Relaxed structures from a DFT study of these cases:
- C on O's site with added H near the interface of amorphous Al2O3 on amorphous InGaZnO4
- C on O's site near the interface of amorphous Al2O3 on amorphous InGaZnO4

They can include metastable forms and reference structures, such as a clean host or a free molecule. Learned potentials proposed many of the starting structures, and made any amorphous part.

A periodic cell (Al52CGa20In20O157Zn20, charge +2), relaxed in r2SCAN:
270
Lattice="11 0 0 0 11 0 0 0 25.6374" pbc="T T T"
O 0.2 9.967 0.216
Ga 8.337 3.42 0.293
O 7.465 9.239 0.29
In 2.427 3.7 0.387
Zn 3.565 0.601 0.686
Zn 6.714 10.979 0.651
In 3.74 8.021 0.935
C 4.576 6.005 0.977
O 1.583 7.9 1.027
In 9.359 8.985 1.092
O 5.946 3.155 1.268
O 8.21 5.03 1.256
Ga 6.341 5.072 1.271
O 3.582 5.325 1.288
In 0.361 6.261 1.307
O 9.208 2.506 1.639
O 3.09 2.205 1.691
O 3.348 9.956 1.668
O 0.492 0.893 1.784
Zn 0.058 2.816 1.793
Zn 1.453 9.825 1.83
O 0.944 4.425 2.209
O 5.712 0.227 2.294
O 9.78 7.336 2.481
O 8.867 10.401 2.6
Ga 5.887 2.002 2.651
O 4.51 7.809 3.046
O 6.437 5.605 3.146
Zn 8.523 5.756 3.129
Ga 10.41 0.234 3.152
Ga 2.934 1.993 3.508
O 1.2 6.686 3.512
O 0.458 9.652 3.505
Zn 8.906 2.794 3.551
In 4.404 9.923 3.587
O 7.26 1.918 3.846
O 4.688 2.624 3.942
Ga 1.412 4.838 3.996
Ga 10.843 7.89 3.957
Zn 3.051 7.101 4.141
O 2.957 0.325 4.22
Zn 5.095 4.659 4.191
O 9.415 4.457 4.32
O 1.68 2.971 4.366
In 6.164 7.378 4.421
In 7.636 10.891 4.415
O 10.13 1.421 4.496
O 3.265 5.172 4.539
O 6.18 9.441 4.561
Zn 1.666 10.069 5.039
O 8.076 6.879 5.083
O 3.069 8.753 5.122
Ga 5.728 2.327 5.619
Zn 0.107 2.826 5.634
O 6.275 4.095 5.646
O 10.779 8.006 5.733
O 0.877 4.878 5.849
O 8.983 10.099 5.791
O 6.681 0.872 6.09
In 8.364 4.931 6.051
O 5.128 6.742 6.149
In 2.778 3.997 6.383
O 4.103 2.263 6.58
In 8.821 8.195 6.726
Zn 0.376 6.465 6.792
O 1.002 10.662 6.761
In 9.954 0.462 7.011
In 3.954 8.218 6.973
Zn 2.753 0.841 7.082
O 9.697 2.594 7.078
O 1.464 2.488 7.158
O 9.518 6.208 7.442
O 4.207 10.316 7.358
Zn 5.685 5.336 7.453
O 1.86 7.574 7.615
O 7.062 8.74 7.827
In 6.401 10.765 7.799
O 7.467 4.456 7.882
Ga 0.927 9.177 7.889
O 3.986 4.465 8.011
O 8.396 0.373 8.457
O 10.195 8.883 8.452
O 6.016 1.877 8.64
In 8.031 2.55 8.564
Ga 4.346 2.678 8.554
In 0.242 3.054 8.779
O 3.293 1.126 9.087
Zn 8.603 5.511 9.09
O 4.223 8.259 9.099
O 10.898 0.984 9.226
O 5.919 6.056 9.333
Ga 3.873 10.153 9.264
O 1.968 9.692 9.378
Zn 2.275 7.524 9.607
O 9.48 3.807 9.677
In 6.328 8.097 9.681
O 5.657 10.389 9.915
Zn 1.591 0.508 9.983
O 1.665 3.884 10.019
Ga 10.001 7.924 10.064
O 8.332 7.074 10.233
In 9.341 0.209 10.426
O 4.498 3.376 10.401
Ga 4.692 5.241 10.398
O 0.478 6.907 10.37
Zn 5.978 1.372 10.567
O 7.899 1.748 10.668
O 3.18 6.336 10.812
Ga 2.839 2.982 11.205
O 9.747 9.355 11.242
O 2.098 1.365 11.6
In 1.183 5.312 11.613
In 9.139 3.031 11.723
O 3.409 9.331 11.794
Zn 7.497 6.362 11.989
Ga 4.215 7.478 11.988
O 5.912 8.426 11.982
O 5.404 5.891 12.071
O 5.152 1.216 12.271
O 10.982 3.611 12.308
Zn 5.048 10.304 12.292
O 10.066 0.992 12.359
O 8.115 4.651 12.467
O 2.775 4.154 12.601
Ga 0.839 1.239 12.903
Ga 9.793 8.944 13.041
O 8.302 7.785 13.247
Ga 2.277 9.13 13.266
Zn 4.322 4.834 13.442
O 0.528 8.29 13.38
O 3.209 7.367 13.499
O 0.499 5.616 13.612
Ga 5.949 2.004 13.68
O 7.819 2.193 13.736
Ga 6.68 8.458 13.79
O 1.472 10.755 13.821
O 5.864 3.806 14.03
Al 0.01 3.991 14.095
Al 7.705 4.093 14.086
O 6.264 10.217 14.056
O 0.604 2.284 14.379
O 9.491 10.038 14.492
Al 0.617 6.996 14.604
In 9.343 1.152 14.79
O 9.371 3.822 14.883
O 7.418 5.612 15.057
O 3.043 9.252 15.094
O 5.697 7.632 15.23
O 4.087 5.705 15.324
Al 3.585 7.524 15.303
O 5.335 1.468 15.384
O 10.171 7.289 15.557
Al 1.855 10.461 15.569
O 1.926 6.775 15.722
Al 6.2 10.952 15.661
O 3.021 3.379 15.75
Al 5.779 5.737 15.834
O 0.651 4.252 15.949
Al 9.773 9.034 15.939
Al 2.417 5.043 16.035
Al 8.624 6.532 16.02
Al 1.336 2.511 16.063
O 7.846 0.344 16.225
O 2.177 0.998 16.273
O 8.152 8.3 16.315
Al 4.569 2.788 16.369
O 0.382 9.715 16.356
O 10.467 1.908 16.594
Al 9.75 3.617 16.696
O 5.693 4.145 16.788
O 5.504 9.789 16.781
Al 6.48 8.254 16.912
O 8.917 5.213 17.2
O 8.031 2.875 17.266
O 3.911 7.685 17.265
O 6.627 6.425 17.377
Al 7.237 4.402 17.626
O 2.664 10.198 17.703
Al 7.881 1.204 17.771
O 2.463 5.212 17.812
Al 4.124 9.347 17.777
O 4.238 1.96 17.891
O 1.516 2.616 18.033
Al 2.587 1.076 18.099
Al 0.926 9.61 18.062
Al 2.678 6.88 18.292
O 10.312 3.591 18.502
O 1.338 7.972 18.548
O 6.451 0.603 18.638
Al 10.834 1.841 18.592
Al 1.167 4.315 18.702
O 6.72 8.547 18.689
O 10.195 9.15 18.667
O 0.81 0.245 18.811
O 9.264 0.883 18.82
O 0.154 5.774 19.036
Al 7.206 6.85 19.131
Al 9.454 5.093 19.238
O 7.458 4.8 19.346
O 8.941 6.876 19.327
Al 10.682 7.487 19.317
Al 5.053 1.579 19.433
O 4.496 9.414 19.566
Al 6.346 10.022 19.728
Al 9.472 10.371 19.699
O 3.28 0.93 19.88
O 3.435 6.734 19.901
O 5.936 6.472 20.331
O 0.435 1.99 20.403
O 5.887 2.923 20.431
O 1.967 4.237 20.372
O 7.968 10.141 20.492
Al 0.984 0.281 20.644
Al 4.782 7.82 20.628
Al 6.178 4.738 20.782
O 5.568 0.438 20.864
O 2.018 9.793 20.866
Al 3.716 10.508 20.907
O 9.739 4.745 20.975
Al 2.962 5.524 21.096
O 0.039 7.533 21.065
O 10.4 10.493 21.172
O 6.059 8.891 21.387
Al 1.325 2.997 21.486
Al 6.608 1.769 21.671
O 4.431 4.747 21.826
Al 0.052 5.787 21.792
Al 1.615 8.202 21.773
O 3.597 8.214 21.958
Al 7.468 9.637 22.082
O 8.22 2.441 22.18
O 1.794 6.323 22.152
O 7.19 4.963 22.301
Al 8.849 4.205 22.415
O 1.099 0.654 22.456
O 2.756 2.512 22.485
O 0.473 3.965 22.649
O 3.855 10.945 22.722
O 7.184 0.253 22.935
Al 4.187 3.382 22.929
Al 10.83 10.505 22.869
O 5.536 2.197 23.085
O 9.874 5.837 23.175
Al 2.538 0.937 23.316
O 8.319 8.663 23.27
O 0.667 8.972 23.259
Al 5.415 0.214 23.588
Al 4.267 8.32 23.554
Al 8.529 1.533 23.719
Al 6.617 5.681 23.83
O 5.479 7.04 23.898
Al 9.277 7.245 23.957
O 9.99 0.536 24.096
O 5.561 9.477 24.078
O 9.279 3.5 24.21
Al 0.018 3.997 24.319
Al 6.875 8.306 24.511
O 2.889 8.466 24.612
O 4.04 3.451 24.697
O 7.766 6.732 24.702
O 6.575 4.287 24.868
O 2.12 0.605 24.96
Al 1.07 8.554 24.983
Al 5.725 2.676 25.098
O 5.163 0.888 25.234
O 7.509 1.813 25.175
O 0.988 5.142 25.258
O 10.376 7.633 25.288
O 0.545 2.611 25.371
Al 0.41 0.779 25.536

A periodic cell (Al52CGa20In20O157Zn20, charge +2), relaxed in r2SCAN:
270
Lattice="11 0 0 0 11 0 0 0 25.6374" pbc="T T T"
O 0.287 10.025 0.25
In 2.363 3.602 0.322
Ga 8.475 3.684 0.259
O 7.674 9.468 0.26
Zn 6.978 0.208 0.717
Zn 3.639 0.552 0.718
O 9.214 5.234 1
C 4.271 5.899 1.047
In 3.628 7.944 0.974
O 1.461 7.854 1.062
O 5.822 2.997 1.203
Ga 5.936 4.869 1.196
In 0.182 6.159 1.167
In 9.486 9.066 1.164
O 3.252 5.29 1.399
O 8.961 2.586 1.644
O 3.077 2.154 1.667
Zn 10.846 2.927 1.718
O 3.344 9.888 1.683
O 0.396 1.032 1.755
Zn 1.455 9.772 1.859
O 5.698 0.205 2.2
O 0.869 4.418 2.217
O 9.779 7.456 2.543
O 8.869 10.507 2.622
Ga 5.848 1.95 2.66
O 6.617 5.414 2.846
Zn 8.642 5.715 2.869
O 4.626 7.758 3.074
Ga 10.435 0.317 3.159
Ga 2.93 2.006 3.477
O 0.467 9.724 3.525
Zn 8.833 2.834 3.59
O 1.257 6.718 3.581
In 4.45 9.917 3.565
O 7.2 1.911 3.879
O 4.684 2.653 3.921
Ga 1.428 4.857 3.945
Ga 10.897 7.912 3.971
Zn 5.171 4.694 4.101
O 3.004 0.334 4.185
Zn 3.101 7.097 4.176
O 9.377 4.52 4.262
O 1.73 2.99 4.388
In 6.218 7.434 4.437
O 10.098 1.501 4.487
O 3.332 5.164 4.491
In 7.709 10.93 4.496
O 6.217 9.509 4.582
Zn 1.72 10.104 5.03
O 8.063 6.94 5.112
O 3.127 8.783 5.102
Ga 5.78 2.355 5.582
Zn 0.133 2.829 5.632
O 6.304 4.146 5.568
O 0.899 4.87 5.82
O 10.813 8.04 5.755
O 9.047 10.131 5.847
In 8.363 4.996 5.998
O 5.157 6.763 6.142
O 6.781 0.959 6.169
In 2.816 3.976 6.314
O 4.159 2.258 6.562
Zn 0.401 6.456 6.748
In 8.847 8.221 6.747
O 1.05 10.669 6.762
In 3.987 8.238 6.97
In 10.006 0.452 7.115
Zn 2.786 0.854 7.079
O 9.74 2.578 7.106
O 1.499 2.489 7.153
Zn 5.69 5.347 7.441
O 9.537 6.224 7.42
O 4.246 10.331 7.364
O 1.901 7.562 7.592
O 7.477 4.463 7.828
O 7.076 8.767 7.842
Ga 0.955 9.153 7.845
In 6.413 10.796 7.832
O 3.996 4.465 7.975
O 10.226 8.904 8.447
O 8.402 0.376 8.508
In 8.035 2.561 8.54
Ga 4.354 2.69 8.538
O 6.023 1.898 8.676
In 0.257 3.066 8.762
O 3.3 1.136 9.084
Zn 8.604 5.522 9.052
O 4.245 8.266 9.099
O 10.897 0.994 9.254
O 5.931 6.047 9.334
Ga 3.886 10.162 9.265
O 1.986 9.684 9.352
Zn 2.286 7.529 9.591
O 9.482 3.828 9.654
In 6.338 8.097 9.681
Zn 1.599 0.491 9.967
O 1.673 3.885 10.009
Ga 10.011 7.935 10.05
O 5.649 10.413 9.954
O 8.343 7.076 10.218
O 4.489 3.38 10.396
Ga 4.694 5.241 10.395
O 0.485 6.913 10.35
In 9.325 0.231 10.468
Zn 5.968 1.429 10.603
O 7.896 1.781 10.681
O 3.179 6.335 10.8
Ga 2.832 2.969 11.198
O 9.733 9.357 11.236
O 2.086 1.349 11.592
In 1.187 5.313 11.589
In 9.141 3.076 11.69
O 3.396 9.324 11.802
Zn 7.479 6.359 11.971
Ga 4.201 7.479 11.984
O 5.902 8.418 11.973
O 5.39 5.888 12.073
O 5.12 1.225 12.295
O 10.994 3.589 12.279
Zn 5.05 10.307 12.256
O 10.044 0.999 12.409
O 8.073 4.643 12.458
O 2.758 4.14 12.596
Ga 0.841 1.224 12.906
Ga 9.772 8.915 13.024
O 8.273 7.763 13.242
O 0.517 8.278 13.349
Ga 2.267 9.124 13.273
Zn 4.294 4.836 13.435
O 3.197 7.35 13.496
O 0.477 5.604 13.574
Ga 5.89 2.001 13.727
O 7.757 2.183 13.756
Ga 6.647 8.439 13.788
O 1.45 10.739 13.838
O 5.821 3.808 14.053
Al 0.016 3.971 14.067
Al 7.676 4.064 14.073
O 6.231 10.196 14.063
O 0.635 2.28 14.37
O 9.465 10.019 14.458
Al 0.597 6.981 14.566
In 9.325 1.144 14.73
O 9.365 3.81 14.83
O 7.381 5.566 15.066
O 3.002 9.225 15.111
O 5.663 7.594 15.223
O 4.036 5.669 15.342
Al 3.549 7.492 15.303
O 5.3 1.442 15.441
O 10.138 7.28 15.495
Al 1.809 10.429 15.592
O 1.884 6.751 15.703
Al 6.189 10.924 15.671
O 2.989 3.351 15.826
Al 5.732 5.671 15.826
O 0.617 4.236 15.914
Al 9.727 9.014 15.898
Al 8.609 6.512 15.969
Al 1.31 2.479 16.079
Al 2.354 5.019 16.05
O 7.854 0.32 16.183
O 2.155 0.958 16.309
O 8.116 8.267 16.288
O 0.325 9.675 16.364
Al 4.514 2.729 16.45
O 10.444 1.916 16.573
Al 9.763 3.643 16.649
O 5.647 4.09 16.831
O 5.478 9.757 16.785
Al 6.447 8.206 16.898
O 8.037 2.892 17.213
O 8.924 5.226 17.163
O 3.851 7.659 17.248
O 6.58 6.378 17.371
Al 7.234 4.411 17.589
Al 7.932 1.215 17.7
O 2.591 10.13 17.743
O 2.303 5.222 17.825
Al 4.078 9.318 17.76
O 4.184 1.877 18.003
O 1.482 2.591 18.034
Al 0.84 9.551 18.08
Al 2.495 1.018 18.162
Al 2.628 6.871 18.293
O 10.326 3.654 18.477
O 1.213 7.872 18.545
O 6.511 0.598 18.562
Al 10.81 1.858 18.598
O 6.714 8.504 18.669
O 10.144 9.138 18.743
O 0.71 0.212 18.767
O 9.249 0.943 18.813
Al 1.168 4.251 18.82
Al 7.19 6.805 19.118
O 7.436 4.78 19.319
Al 9.401 5.034 19.312
O 8.944 6.815 19.294
Al 5.269 1.629 19.369
Al 10.62 7.492 19.445
O 4.471 9.393 19.54
O 0.195 5.679 19.557
Al 6.327 9.995 19.675
Al 9.503 10.452 19.713
O 3.473 6.709 19.839
O 2.882 0.847 20.014
O 2.138 4.086 20.344
O 0.402 2.011 20.376
O 5.974 6.452 20.374
O 7.952 10.225 20.436
O 5.986 2.878 20.453
Al 1.102 0.299 20.581
Al 4.783 7.789 20.631
O 5.419 0.445 20.739
Al 6.141 4.705 20.819
O 1.99 9.667 20.874
Al 3.665 10.478 20.883
O 9.521 4.689 21.048
Al 2.978 5.49 21.025
O 10.874 7.593 21.203
O 10.436 10.562 21.171
O 6.085 8.882 21.316
Al 1.42 2.895 21.479
Al 0.019 5.705 21.631
O 4.439 4.72 21.728
Al 6.509 1.655 21.79
Al 1.551 8.163 21.806
O 1.76 6.306 22.003
O 3.646 8.096 22
Al 7.494 9.626 21.987
O 8.198 2.238 22.201
O 1.189 0.701 22.416
Al 8.697 3.994 22.377
O 7.118 4.846 22.401
O 0.513 3.955 22.511
O 2.835 2.544 22.573
O 3.867 10.871 22.72
Al 10.903 10.555 22.84
O 6.907 0.087 22.89
Al 4.218 3.501 22.993
O 5.632 2.439 23.136
O 8.453 8.777 23.197
Al 2.616 0.952 23.327
O 10.06 5.793 23.27
O 0.707 9.023 23.286
Al 4.196 7.878 23.631
Al 5.33 10.77 23.687
Al 8.7 1.651 23.82
Al 9.359 7.261 23.846
Al 6.575 5.654 23.894
O 5.047 6.409 23.968
O 10.072 0.555 24.107
O 9.277 3.464 24.1
O 5.536 9.055 24.148
Al 0.009 4.221 24.155
O 7.701 6.871 24.511
Al 7.176 8.549 24.533
O 2.85 8.356 24.645
O 4.136 3.508 24.773
O 2.166 0.712 24.98
Al 5.761 2.528 25.018
Al 1.043 8.549 25.003
O 5.169 0.747 25.143
O 7.533 1.788 25.146
O 6.812 4.399 25.164
O 1.114 5.167 25.159
O 10.328 7.731 25.239
O 0.446 2.702 25.317
Al 0.449 0.854 25.538

A periodic cell (Al52CGa20In20O157Zn20, charge +1, net moment 1 μB), relaxed in r2SCAN:
270
Lattice="11 0 0 0 11 0 0 0 25.6374" pbc="T T T"
O 7.628 9.502 0.149
Ga 8.096 3.862 0.212
O 0.252 9.953 0.191
In 2.563 3.955 0.443
Zn 6.853 0.204 0.611
Zn 3.636 0.605 0.694
C 6.843 6.543 0.744
O 8.07 5.824 0.96
In 3.41 7.597 1.115
O 1.325 7.836 1.149
In 9.406 9.067 1.068
O 5.933 3.365 1.189
O 3.709 5.505 1.329
In 0.056 6.195 1.276
Ga 5.546 5.278 1.425
O 3.329 9.82 1.54
Zn 0.028 2.91 1.586
O 9.206 3.505 1.596
O 0.286 1.001 1.663
O 3.093 2.276 1.651
Zn 1.456 9.82 1.786
O 5.586 0.388 2.13
O 0.916 4.488 2.235
O 9.722 7.429 2.531
Ga 5.86 2.147 2.56
O 8.873 10.47 2.594
Zn 8.354 5.853 3.021
O 4.422 7.753 2.968
Ga 10.42 0.3 3.133
O 6.284 5.531 3.228
In 4.404 9.949 3.379
Ga 2.928 2.048 3.454
Zn 8.893 2.937 3.472
O 0.472 9.734 3.497
O 7.318 1.921 3.634
O 1.171 6.724 3.654
O 4.692 2.658 3.936
Ga 1.351 4.86 4.016
Ga 10.837 7.962 3.958
O 2.954 0.338 4.06
Zn 3.003 7.129 4.229
O 9.265 4.629 4.258
O 6.186 9.472 4.327
O 10.109 1.581 4.369
O 1.721 2.993 4.416
Zn 4.989 4.692 4.361
In 6.104 7.41 4.357
In 7.643 10.948 4.364
O 3.18 5.216 4.663
Zn 1.733 10.14 5
O 7.991 6.975 5.092
O 3.137 8.82 5.106
Ga 5.632 2.317 5.629
Zn 0.081 2.773 5.644
O 6.219 4.063 5.728
O 10.753 8.085 5.751
O 8.953 10.185 5.809
O 0.749 4.821 5.867
O 6.624 0.872 6.011
In 8.286 5.027 6.018
O 5.122 6.759 6.126
In 2.688 3.979 6.407
O 4.033 2.24 6.595
Zn 0.323 6.474 6.723
In 8.779 8.25 6.698
O 1.014 10.662 6.74
In 3.972 8.245 6.964
Zn 2.711 0.826 7.133
O 9.685 2.524 7.116
In 9.955 0.406 7.152
O 1.418 2.456 7.191
O 9.475 6.277 7.42
O 4.21 10.338 7.375
Zn 5.653 5.333 7.455
O 1.861 7.547 7.571
O 7.016 8.772 7.801
Ga 0.924 9.139 7.821
In 6.38 10.804 7.78
O 7.479 4.492 7.879
O 3.949 4.46 8.003
O 10.19 8.942 8.442
O 8.344 0.369 8.522
O 6.004 1.896 8.614
In 8.02 2.579 8.559
Ga 4.318 2.682 8.552
In 0.218 3.047 8.806
O 3.276 1.126 9.114
Zn 8.617 5.548 9.072
O 4.219 8.265 9.092
O 10.863 0.971 9.28
O 5.893 6.064 9.321
O 1.957 9.676 9.332
Ga 3.868 10.153 9.28
Zn 2.265 7.523 9.575
O 9.466 3.833 9.676
In 6.322 8.109 9.667
O 5.646 10.409 9.925
Zn 1.568 0.46 9.998
O 1.663 3.889 10.009
Ga 10 7.97 10.057
O 8.325 7.115 10.216
O 0.464 6.926 10.349
O 4.494 3.37 10.391
Ga 4.678 5.239 10.397
In 9.297 0.23 10.501
Zn 5.959 1.396 10.561
O 7.882 1.789 10.689
O 3.17 6.349 10.797
Ga 2.825 2.973 11.196
O 9.764 9.375 11.276
O 2.066 1.362 11.588
In 1.197 5.337 11.607
In 9.135 3.067 11.733
O 3.41 9.334 11.781
Zn 7.486 6.382 11.979
Ga 4.221 7.482 11.978
O 5.922 8.425 11.975
O 5.4 5.894 12.054
O 5.146 1.22 12.273
O 10.97 3.665 12.284
Zn 5.06 10.304 12.288
O 10.06 1.018 12.442
O 8.097 4.671 12.462
O 2.799 4.17 12.564
Ga 0.861 1.227 12.943
Ga 9.81 8.926 13.081
O 8.307 7.783 13.238
Ga 2.297 9.119 13.273
O 0.549 8.274 13.386
Zn 4.325 4.841 13.452
O 3.234 7.359 13.496
O 0.57 5.618 13.63
Ga 5.94 2.011 13.686
O 7.809 2.198 13.739
Ga 6.691 8.456 13.8
O 1.496 10.744 13.837
O 5.87 3.813 14.02
Al 0.054 3.998 14.085
Al 7.718 4.095 14.084
O 6.267 10.214 14.052
O 0.795 2.38 14.329
O 9.518 10.002 14.539
Al 0.644 6.996 14.631
In 9.302 1.113 14.79
O 9.408 3.816 14.845
O 7.438 5.606 15.054
O 3.095 9.251 15.071
O 5.716 7.626 15.226
O 4.113 5.703 15.326
Al 3.626 7.525 15.311
O 5.335 1.459 15.383
O 10.196 7.273 15.581
Al 1.916 10.452 15.586
O 1.963 6.782 15.735
Al 6.187 10.936 15.669
O 3.053 3.389 15.77
Al 5.804 5.731 15.842
O 0.668 4.252 15.991
Al 8.64 6.517 16.036
Al 9.816 9.018 16.02
Al 1.379 2.502 16.055
Al 2.444 5.046 16.051
O 7.837 0.314 16.216
O 2.23 0.992 16.279
O 8.173 8.284 16.313
O 0.452 9.693 16.344
Al 4.587 2.775 16.39
O 10.502 1.879 16.492
Al 9.791 3.582 16.669
O 5.722 4.13 16.778
O 5.522 9.762 16.791
Al 6.516 8.245 16.933
O 8.058 2.826 17.22
O 8.933 5.168 17.18
O 3.948 7.67 17.274
O 6.655 6.42 17.366
Al 7.274 4.348 17.603
O 2.723 10.171 17.696
Al 7.897 1.167 17.769
O 2.507 5.205 17.824
Al 4.178 9.315 17.839
O 4.273 1.943 17.904
O 1.529 2.589 18.031
Al 2.621 1.05 18.12
Al 0.974 9.594 18.056
Al 2.713 6.876 18.306
O 10.317 3.527 18.488
O 1.358 7.954 18.528
O 6.48 0.549 18.63
Al 10.88 1.798 18.641
O 10.182 9.108 18.553
Al 1.167 4.303 18.655
O 6.773 8.53 18.705
O 0.869 0.215 18.815
O 9.313 0.835 18.764
O 0.131 5.747 18.91
Al 7.214 6.813 19.14
Al 9.463 5.052 19.223
O 7.476 4.752 19.311
O 8.951 6.838 19.341
Al 10.701 7.45 19.274
Al 5.105 1.53 19.441
O 4.558 9.348 19.624
Al 9.483 10.317 19.653
Al 6.39 9.985 19.782
O 3.317 0.897 19.875
O 3.431 6.762 19.924
O 1.919 4.238 20.338
O 5.923 6.404 20.296
O 0.468 1.923 20.442
O 5.964 2.818 20.42
O 7.997 10.189 20.514
Al 1.015 0.2 20.7
Al 6.158 4.636 20.726
Al 4.835 7.778 20.719
O 5.553 0.363 20.853
O 2.105 9.737 20.857
Al 3.777 10.497 20.929
O 9.793 4.681 20.951
O 0.12 7.471 21.003
Al 2.961 5.497 21.053
O 10.475 10.389 21.061
Al 1.339 2.989 21.474
O 6.196 8.784 21.458
O 4.4 4.645 21.679
Al 6.579 1.647 21.797
Al 0.093 5.754 21.801
Al 1.681 8.156 21.774
O 3.65 8.153 22.052
Al 7.608 9.598 22.134
O 7.206 4.917 22.172
O 1.84 6.28 22.16
O 8.232 2.337 22.259
Al 8.832 4.172 22.358
O 1.048 0.456 22.527
O 2.739 2.42 22.462
O 0.534 3.992 22.644
Al 10.627 10.268 22.845
O 3.887 10.86 22.764
Al 4.144 3.378 22.895
O 6.971 0.07 22.997
O 9.113 9.118 22.969
O 5.582 2.38 23.069
O 9.886 5.917 23.119
Al 2.518 0.837 23.311
O 0.759 8.85 23.266
Al 6.585 5.726 23.642
Al 9.358 7.476 23.684
Al 4.158 7.909 23.699
Al 5.364 10.773 23.752
Al 8.716 1.755 23.89
O 5.074 6.481 23.936
O 7.623 7.189 23.891
O 10.033 0.585 24.144
O 9.318 3.563 24.168
Al 0.071 4.012 24.307
O 5.382 9.081 24.392
O 4.049 3.49 24.667
O 6.729 4.302 24.68
O 2.794 8.052 24.784
Al 5.753 2.704 24.924
O 2.18 0.571 24.984
Al 0.998 8.432 25.004
O 5.205 0.867 25.147
Al 6.731 8.114 25.141
O 10.243 7.645 25.246
O 7.57 1.908 25.27
O 0.622 2.637 25.305
O 0.933 5.205 25.278
Al 0.446 0.785 25.43
